{"compound": "Hf3Si2", "space_group": "#127", "system": "Hf-site Cd (6-fold site), 1 in every 18 substituted", "method": "HSE06", "density of states within about 0.4 eV of the Fermi energy [states/eV per atom]": 0.421}
{"compound": "Al3NPAs", "space_group": "#1", "system": "P-site Si (site 2 of 2), 1 in every 8 substituted", "method": "PBEsol", "remark": "doubtful: the cell isn't fully relaxed", "calculated electronic gap between occupied and empty levels [eV]": 0.000}
{"compound": "VAlF5", "space_group": "Immm", "method": "GAM", "calculated energy band gap [eV]": 0.84}
{"compound": "HfZr2Pt4Sb4", "space_group": "#121", "system": "neutral Zr-site vacancy, 33-atom simulation cell", "method": "r2SCAN", "calculated largest spacing between adjacent energy levels near the Fermi level [eV]": 0.581, "calculated electronic gap between occupied and empty levels [eV]": 0.000}
{"compound": "Zr2AgAl2", "space_group": "P4/mbm", "system": "neutral Ag-on-Zr antisite, 40-atom cell", "method": "optB88-vdW", "density of states within about 0.4 eV of the Fermi energy [states/eV per atom]": 0.558}
{"compound": "ZrTiCu", "space_group": "P4/nmm", "method": "r2SCAN", "density of states within about 0.4 eV of the Fermi energy [states/eV per atom]": 0.711}
{"compound": "Fe2Ge", "space_group": "#139", "system": "(101) facet, thickness t = 11.3 Å", "method": "r2SCAN", "magnetic moment [μB per atom]": 1.77}
{"compound": "In4Al3As2Sb5", "space_group": "#8", "system": "In-site Mg (site 3 of 4), 1 in every 12 substituted", "method": "rMS-RPBEl", "calculated electronic gap between occupied and empty levels [eV]": 0.000}
{"compound": "ordered InP0.5As0.25Sb0.25", "space_group": "#115", "system": "Sb-site Ge, 1 in every 4 substituted", "method": "r2SCAN+rVV10", "remark": "doubtful", "total magnetic moment per cell [Bohr magnetons]": 0.333, "maximum local spin moment [Bohr magnetons]": 0.096}
{"compound": "Li2MgZnN2", "space_group": "R3m", "system": "(11-20) surface, 5.2 Å film", "method": "SCAN+rVV10", "E_vac − E_CBM [eV]": 2.99}
{"compound": "TaSn2", "space_group": "#180", "system": "(0001) facet, thickness t = 9.8 Å", "method": "HSE06", "remark": "doubtful: it includes the strain energy of another functional's geometry", "surface energy γ [J m⁻²]": 1.43}
{"compound": "NpB2C", "space_group": "#166", "system": "B-site P, 1 in every 12 substituted", "method": "PBEsol", "cell length a [Å]": 6.594, "unit cell dimension c [Å]": 10.53, "average nearest-neighbor distance at the doped site [Å]": 1.674, "ΔV_atom/V_atom [%]": 3.202}
{"compound": "Bi2Pd", "space_group": "Fm-3m", "system": "neutral Pd-on-Bi antisite, 24-atom cell", "method": "MS-B86bl", "density of states within about 0.4 eV of the Fermi energy [states/eV per atom]": 0.475}
{"compound": "MnTe", "space_group": "#119", "method": "PBEsol+DMFT", "largest long-lived d-shell local moment in the paramagnetic state [Bohr magnetons]": 4.750, "largest instantaneous d-shell magnetic moment [Bohr magnetons]": 4.776}
{"compound": "LaYIr2P2O2", "space_group": "#99", "system": "P-site Se (site 1 of 2), 1 in every 8 substituted", "method": "r2SCAN+SOC", "ΔE_sub [eV]": 1.03}
{"compound": "HfMnIr2", "space_group": "#47", "system": "neutral Ir-site vacancy (site 1 of 2), 32-atom simulation cell", "method": "PBEsol+DMFT", "largest long-lived d-shell local moment in the paramagnetic state [Bohr magnetons]": 3.713, "largest instantaneous d-shell magnetic moment [Bohr magnetons]": 3.853}
{"compound": "NbPtPd4", "space_group": "#65", "system": "(100) facet, thickness t = 7.8 Å", "method": "HSE06", "calculated energy band gap [eV]": 0.00}
{"compound": "Heusler NbCo2Al", "space_group": "Fm-3m", "system": "Mg substituting for Co, 25% Mg", "method": "r2SCAN", "cell length a [Å]": 6.064, "mean dopant-site bond length (CN = 8) [Å]": 2.675, "ΔV_atom/V_atom [%]": 6.931}
{"compound": "MgAg4Al2", "space_group": "#166", "system": "(0001) facet, thickness t = 13.9 Å", "method": "v2-sregTM", "calculated energy band gap [eV]": 0.00}
{"compound": "BaCrS3", "space_group": "#194", "method": "PBEsol+DMFT", "calculated energy band gap [eV]": 0.00}
{"compound": "TiVSnS6", "space_group": "R3", "system": "sheet, 1 layer", "method": "PET-OMat-S (machine-learned potential)", "remark": "doubtful: it includes the strain energy of another functional's geometry", "ΔH_f [eV/atom]": -0.75}
{"compound": "Al3PAs2", "space_group": "I-4m2", "system": "Zn substituting for Al (next to 2 As and 2 P), 1 in 15", "method": "HSE06", "calculated largest spacing between adjacent energy levels near the Fermi level [eV]": 1.997, "calculated electronic gap between occupied and empty levels [eV]": 0.000}
{"compound": "rhombohedral BaBiO3", "system": "(11-20) facet, thickness t = 6.2 Å", "method": "HSEsol", "E_vac − E_CBM [eV]": 3.94}
{"compound": "Rh2Pd", "space_group": "#139", "system": "(100) facet, thickness t = 6.7 Å", "method": "r2SCAN+SOC", "surface energy γ [J m⁻²]": 2.31}
{"compound": "Cd4SnS3Te2", "space_group": "#8", "system": "neutral Te-site vacancy (next to 3 Cd and 3 Sn), 30-atom simulation cell", "method": "OFR2", "density of states within about 0.4 eV of the Fermi energy [states/eV per atom]": 0.164}
{"compound": "CaCu9Cd2", "space_group": "P4/mbm", "system": "(100) surface, 12.4 Å film", "method": "PBEsol", "workfunction [eV]": 4.48}
{"compound": "Ru5Rh7", "space_group": "#10", "system": "neutral Rh-site vacancy (next to 10 Rh and 2 Ru), 24-atom cell, Ru-rich growth conditions", "method": "vdW-DF", "remark": "doubtful: it includes the strain energy of another functional's geometry", "defect formation energy [eV]": 1.44}
{"compound": "ordered Hf0.75Zr0.25O2", "space_group": "#121", "system": "Zr-site Sc, 1 in every 5 substituted", "method": "HSE06", "calculated largest spacing between adjacent energy levels near the Fermi level [eV]": 6.081, "calculated electronic gap between occupied and empty levels [eV]": 0.000}
{"compound": "La2Ni2Ga", "space_group": "Cmmm", "system": "neutral Ni-on-Ga antisite, 30-atom cell, from the pure elements", "method": "HSE06", "remark": "doubtful: it includes the strain energy of another functional's geometry", "defect formation energy [eV]": 1.24}
{"compound": "ordered Pb2CdS1.5Se1.5", "space_group": "#12", "system": "(010) facet, thickness t = 18.5 Å", "method": "r2SCAN", "surface energy γ [J m⁻²]": 0.39}
{"compound": "Hf2PtAu", "space_group": "#11", "system": "(001) facet, thickness t = 12.6 Å", "method": "LDA", "remark": "doubtful: it includes the strain energy of another functional's geometry", "surface energy γ [J m⁻²]": 2.15}
{"compound": "InAl4GaSe5S", "space_group": "Cm", "method": "r2SCAN+D3(BJ)", "ΔH_f [eV/atom]": -0.80}